First-principles data

r2SCAN+rVV10 gives ReVWMoS8 [Cm] (remark: doubtful: it includes the strain energy of another functional's geometry) a mixing energy relative to W2VReS8 and Mo2VReS8 in the Imm2 structure of -1.077 meV/atom.